Calculated properties

formula; symmetry; case; functional; remark; result
SiGe; P-3m1; biaxially strained by +2.4% in the (0001) plane, cell otherwise fixed; DFT (PBEsol); -; "average nearest-neighbor distance 2.420 Å; distance from germanium to the closest atom in its first coordination shell 2.447 Å; maximum first-shell Ge–neighbour separation r_max 2.487 Å"
GaSb; P4/mmm; in the unit cell of AlSb; DFT (PBEsol); -; "average nearest-neighbor distance 3.052 Å; Ga-site bond length averaged over the 14 nearest neighbours 3.253 Å"
Sr2HfTiO6; P4mm; biaxially strained by +4.5% in the (001) plane, cell otherwise fixed; DFT (PBEsol); -; "average nearest-neighbor distance 2.115 Å; distance from strontium to the closest atom in its first coordination shell 2.701 Å; maximum first-shell Sr–neighbour separation r_max 3.147 Å"
Al2B3N4P; Imm2; +3.38% shear deformation between [001] and [100]; DFT (PBE); -; "average nearest-neighbor distance 1.742 Å; distance from boron to the closest atom in its first coordination shell 1.643 Å; maximum first-shell B–neighbour separation r_max 1.911 Å"
wurtzite GaAs; P63mc; on the lattice of AlAs; DFT (PBEsol); -; "average nearest-neighbor distance 2.457 Å; Ga-site bond length averaged over the 4 nearest neighbours 2.459 Å"
Ge4STeSe2; Pm; biaxially strained by -1.5% in the (001) plane, cell otherwise fixed; rVV10; -; "average nearest-neighbor distance 2.581 Å; distance from tellurium to the closest atom in its first coordination shell 2.764 Å; maximum first-shell Te–neighbour separation r_max 2.871 Å"
Cd8Se5Te3; P3m1; biaxially strained by -3% in the (0001) plane, cell otherwise fixed; DFT (PBEsol); -; "average nearest-neighbor distance 2.629 Å; distance from tellurium to the closest atom in its first coordination shell 2.721 Å; maximum first-shell Te–neighbour separation r_max 2.760 Å"
AlB7N8; Cmm2; under uniaxial strain of -1.5% in the [100] direction, other dimensions fixed; PBE+D3(BJ); -; "average nearest-neighbor distance 1.460 Å; distance from aluminum to the closest atom in its first coordination shell 1.675 Å; maximum first-shell Al–neighbour separation r_max 1.691 Å"
SrCr2As2; I4/mmm; under uniaxial strain of +3.6% in the [001] direction, other dimensions fixed; DFT (PBE); -; "average nearest-neighbor distance 2.672 Å; distance from chromium to the closest atom in its first coordination shell 2.508 Å; maximum first-shell Cr–neighbour separation r_max 2.776 Å"
Sr6SnPbO2; Fm-3m; in the unit cell of Ca6SnPbO2; DFT (PBE); -; "average nearest-neighbor distance 2.633 Å; Sr-site bond length averaged over the 2 nearest neighbours 2.432 Å"
Sr2PbTiO6; P4mm; +4.5% shear deformation between [110] and [001]; DFT (PBE); -; "average nearest-neighbor distance 2.093 Å; distance from strontium to the closest atom in its first coordination shell 2.513 Å"
MgZnO2; P-4m2; +1.5% shear deformation between [100] and [001]; DFT (PBE); -; "average nearest-neighbor distance 1.989 Å; distance from magnesium to the closest atom in its first coordination shell 1.981 Å; maximum first-shell Mg–neighbour separation r_max 1.988 Å"
PtNiGeSi; P21/m; +4.5% shear strain between [001] and [010]; DFT (PBE); -; "average nearest-neighbor distance 2.384 Å; distance from nickel to the closest atom in its first coordination shell 2.358 Å; maximum first-shell Ni–neighbour separation r_max 2.775 Å"
SrPbSiGeO6; Pmmm; biaxially strained by +3% in the (001) plane, cell otherwise fixed; DFT (PBEsol); -; "average nearest-neighbor distance 2.032 Å; distance from oxygen to the closest atom in its first coordination shell 1.839 Å; maximum first-shell O–neighbour separation r_max 1.961 Å"
CoPd3Ni2; C2/m; -4.5% uniaxial strain along [001], other dimensions held; DFT-LDA; -; "average nearest-neighbor distance 2.481 Å; distance from palladium to the closest atom in its first coordination shell 2.480 Å; maximum first-shell Pd–neighbour separation r_max 2.627 Å"
HgCd2S3; P6_3mc; in the unit cell of HgMg2S3; DFT (PBE); -; "average nearest-neighbor distance 2.506 Å; Cd-site bond length averaged over the 4 nearest neighbours 2.503 Å"
PdPtGeSi; Pm; biaxially strained by -4.5% in the (100) plane, cell otherwise fixed; DFT (PBE); -; "average nearest-neighbor distance 2.433 Å; distance from silicon to the closest atom in its first coordination shell 2.411 Å; maximum first-shell Si–neighbour separation r_max 2.865 Å"
WCrO6; P4mm; on the lattice of WMoO6; DFT (PBE); doubtful; "average nearest-neighbor distance 1.758 Å; Cr-site bond length averaged over the 5 nearest neighbours 1.799 Å"
MgO; P4_2/mnm; under uniaxial strain of +2% in the [001] direction, other dimensions fixed; DFT (PBEsol); -; "average nearest-neighbor distance 1.972 Å; distance from magnesium to the closest atom in its first coordination shell 1.972 Å; maximum first-shell Mg–neighbour separation r_max 2.011 Å"
Sr2FeOsO6; Fm-3m; biaxially strained by +3% in the (111) plane, cell otherwise fixed; DFT (PBE); -; "average nearest-neighbor distance 2.156 Å; distance from strontium to the closest atom in its first coordination shell 2.823 Å; maximum first-shell Sr–neighbour separation r_max 2.892 Å"
WTa3Se4Te4; P3m1; under uniaxial strain of +1.5% in the [0001] direction, other dimensions fixed; rVV10; -; "average nearest-neighbor distance 2.708 Å; distance from tantalum to the closest atom in its first coordination shell 2.628 Å; maximum first-shell Ta–neighbour separation r_max 2.831 Å"
WSSe; P2/m; in the unit cell of CrSSe; rev-vdW-DF2; -; "average nearest-neighbor distance 2.451 Å; W-site bond length averaged over the 6 nearest neighbours 2.476 Å"
V2O5; -; sheet, +2.4% uniaxial strain along a shortest lattice vector, other dimensions held; DFT (PBE); -; "average nearest-neighbor distance 1.708 Å; vertical height h between the lowest and highest atoms 4.381 Å; distance from oxygen to the closest atom in its first coordination shell 1.577 Å; maximum first-shell O–neighbour separation r_max 2.001 Å"
ZrV2W3; Cmmm; in the unit cell of TaV2W3; DFT-LDA; -; "average nearest-neighbor distance 2.569 Å; Zr-site bond length averaged over the 14 nearest neighbours 2.969 Å"
Ge5Si3; Cm; +3% biaxial strain in the (001) plane, other dimensions held; r2SCAN meta-GGA; -; "average nearest-neighbor distance 2.433 Å; distance from silicon to the closest atom in its first coordination shell 2.421 Å; maximum first-shell Si–neighbour separation r_max 2.466 Å"
SiO2; I4_1/amd; biaxially strained by +4.5% in the (100) plane, cell otherwise fixed; DFT (PBEsol); -; "average nearest-neighbor distance 1.785 Å; distance from silicon to the closest atom in its first coordination shell 1.777 Å; maximum first-shell Si–neighbour separation r_max 1.872 Å"
Nb2TiTaO8; Pmmm; in the unit cell of Nb2TiVO8; DFT (PBEsol); -; "average nearest-neighbor distance 1.967 Å; Ta-site bond length averaged over the 6 nearest neighbours 1.987 Å"
Si9C; Imm2; +2.25% shear deformation between [001] and [010]; DFT (PBEsol); -; "average nearest-neighbor distance 2.173 Å; distance from carbon to the closest atom in its first coordination shell 1.911 Å; maximum first-shell C–neighbour separation r_max 2.083 Å"
Pb2GeSi; C2/m; in the unit cell of Sn2GeSi; r2SCAN meta-GGA; -; "average nearest-neighbor distance 2.506 Å; Pb-site bond length averaged over the 4 nearest neighbours 2.736 Å"
SrNb2O6; P4/mmm; biaxially strained by +2.25% in the (001) plane, cell otherwise fixed; DFT (PBEsol); -; "average nearest-neighbor distance 2.068 Å; distance from strontium to the closest atom in its first coordination shell 2.730 Å; maximum first-shell Sr–neighbour separation r_max 2.837 Å"
ZrHfGe2Si2; C2; in the unit cell of ZrTiGe2Si2; DFT (PBEsol); -; "average nearest-neighbor distance 2.624 Å; Hf-site bond length averaged over the 14 nearest neighbours 2.942 Å"
GaScO3; Cm; on the lattice of GaAlO3; DFT (PBE); -; "average nearest-neighbor distance 1.881 Å; average first-shell bond length around the Sc site 1.992 Å"